First-principles data

BiMgTaO6 (P-421m, No. 113) / r2SCAN meta-GGA / mean atomic volume 12.1 Å^3/atom
PbBe3Al2O7 (P63mc) / r2SCAN meta-GGA / E_form -2.80 eV atom⁻¹
InTiMo2O6 (Amm2) / r2SCAN meta-GGA / E_form -2.12 eV atom⁻¹
Li2TlMgSbSe4 (P63mc, No. 186) / G₀W₀@r2SCAN (with r2SCAN's spin-orbit coupling added) / calculated min. direct gap (G0W0, incl. SOC) 1.18 eV / calculated offset of the smallest direct gap above the band gap in G0W0 with SOC 0.02 eV
W2Se3S (Pnma) / r2SCAN meta-GGA / mean atomic volume 21.2 Å^3/atom
Cu2Ga2Si3P4S4 (P-4, No. 81), carriers: holes / HSE06 with spin-orbit coupling where it matters, averaged at 300 K, over all directions / HSE06 mean hole effective mass mh* 0.65 mₑ
V8MnAl (P4/m, No. 83), element: Al / r2SCAN meta-GGA / surface energy for the energetically favored orientation and termination 2.39 J/m^2
Zr8Co7Bi8 (Pm), neutral Zr vacancy, Zr-rich / r2SCAN meta-GGA / ΔEf 0.04 eV